Calculated properties

compound, symmetry, case, theory, remark, result
corundum-type Ga2O3, -, "Li_{i}, defects of charge +1 at 1×10²⁰ cm⁻³, no scattering by free electrons or holes, mean over crystal directions", r2SCAN + T-matrix and Boltzmann transport, this method missed its lab check on dopants that give free carriers; the defect's scattering is probably a little low, phonon thermal conductivity at room temperature including only the defect's force-constant perturbation and not its mass 15.4 W/(m K)
gaseous HfCl3(OSiH3), -, name: trichloro(siloxo)hafnium, binary-encounter-Bethe (BEB) theory on Hartree-Fock orbitals with an ωB97M-V threshold, not checked against measurements; Hartree-Fock's electronic state may differ from DFT's, "kiz (Maxwellian, Te = 2 eV) 1.9e-16 m³/s; kiz (Maxwellian, Te = 3 eV) 2.3e-15 m³/s; kiz (Maxwellian, Te = 5 eV) 1.9e-14 m³/s; kiz (Maxwellian, Te = 10 eV) 1.1e-13 m³/s"
beta-Si3N4, P63/m, "C on Si's site next to P on Si's site, charge 0, C1 symmetry, local vibrational mode: the highest of 4, mainly a stretch of N-P", HSE06 at r2SCAN's lattice, -, mode frequency (harmonic) 1309 cm⁻¹
rearranged OH-terminated amorphous SiO2 after adsorption of 5.5 HCl/nm², -, "reaction HCl(g) → HCl(surface, split or whole), cell area 1.45 nm²", rev-vdW-DF2//r2SCAN+rVV10, "not checked against measurements; a rebuilt layer, which a real surface needn't reach; one patch of a glass that a learned potential made", mean energy of reaction for building up this coverage from zero -0.41 eV; mean ΔE_rxn from 4.1 nm⁻² up to this coverage -0.24 eV
an isolated pair of neutral Mg atoms, -, "lowest electronic state found, classical scattering by the repulsive part of the potential, by centre-of-mass energy", scalar-relativistic MP2, not checked against measurements, momentum-transport cross section for collisions at 100 eV 2.39 Å²; momentum-transport cross section for collisions at 300 eV 1.33 Å²; momentum-transport cross section for collisions at 1000 eV 0.534 Å²; momentum-transport cross section for collisions at 3000 eV 0.212 Å²
bare monoclinic ZrO2(001), -, "etch step HBr(g) → Br (on 2 Zr) + H (on 1 O) (HBr splitting its H-Br bond, starting over Zr and O), 1.07 nm² cell", r2SCAN+rVV10, "the surface is metastable, as it has a lower form", ZPE correction to ΔE_rxn (product relative to separated reactants) 0.15 eV
MnP-type NiSi, -, -, r2SCAN + spin-orbit coupling, not checked against measurements, "resistivity–mean free path product for transport along a, constant-λ approximation 10.6 ×10⁻¹⁶ Ω m²; ρ₀λ product along b (constant mean free path approximation) 13.2 ×10⁻¹⁶ Ω m²; ρλ along the c axis at constant λ 14.6 ×10⁻¹⁶ Ω m²; ρλ averaged over directions at constant λ 12.6 ×10⁻¹⁶ Ω m²"
the reaction cyclo[C(CH2CH3)CH2CH2CH2CH]* → cyclo[C(CH2CH3)CH2CH2CHCH]* + H* on Ni-terminated δ-Ni2Si(100) (axes b < a < c), -, -, r2SCAN+rVV10//rev-vdW-DF2, not checked against measurements, "energy change of the surface reaction, each species adsorbed on its own 0.37 eV"
vapor-phase ligand metathesis of MoOCl3 with SiH(CH3)3 giving MoH(O)Cl2 and SiCl(CH3)3, -, -, ωB97X-D3(BJ), -, internuclear separation of the reacting Mo–Cl bond in the first reactant 2.24 angstrom; MBO of the reacting Mo–Cl bond in reactant 1 1.09; Hirshfeld atomic charge on molybdenum in reactant 1 0.76 e; Si–H interatomic distance for the bond undergoing reaction in the second reactant 1.49 angstrom; BO_Mayer(Si–H) of the reacting bond in reactant 2 0.94; Hirshfeld charge on Si in the second reactant 0.36 e
"CO2/wz-ZnO(10-10), hydroxylated (terminal OH: 3.0 nm⁻², bridging OH: 3.0 nm⁻², H2O: 3.0 nm⁻²)", -, "coverage 0.75 per nm², reacted: CHO3 (with OH from the surface, on Zn)", HSE06-D3//r2SCAN+rVV10, not checked against measurements; other products may be lower, reactive adsorption energy E_ads vs. gas-phase adsorbate (more negative = stronger binding) -0.67 eV
reaction of adsorbed RuF5 with adsorbed AlH2 to form adsorbed RuF4 and AlH2F on Ru(0001), -, -, rev-vdW-DF2, this method missed its lab check; further bonds break past the saddle, activation barrier with respect to the separately adsorbed reactants 0.04 eV
the reaction Al(CH3CH(CH2)CH3)3I* + TaI4* → Al(CH3CH(CH2)CH3)2I* + Ta(CH3CH(CH2)CH3)I4* on Al-terminated Al3Ta(110), -, -, RPBE//rev-vdW-DF2, this method puts whole depositions too far uphill, "energy change of the surface reaction, each species adsorbed on its own 1.20 eV"